r2SCAN+U gives the (001) surface of tetragonal K2MnF4 in I4/mmm (F termination above K) a surface energy of 0.26 J/m². r2SCAN meta-GGA gives the (101) surface of tetragonal InAlP2 in I-42d (a half-occupied layer of P termination above In) a surface energy of 1.10 J/m². r2SCAN+rVV10 gives the (130) surface of orthorhombic K2NaInSb2 in Cmce (K termination above Sb, K, NaIn, Sb, K and Sb) a surface energy of 0.36 J/m². r2SCAN meta-GGA predicts that the (110) surface of orthorhombic NaIO2F2 in Cmcm (F termination above I, 2 O and F) has a surface energy of 0.36 J/m².